Computed values

crystal  symmetry  system  functional  computed E_g [eV]
VCo3 intermetallic  P63/mmc  -3% biaxial strain in the (0001) plane  HSE06  0.00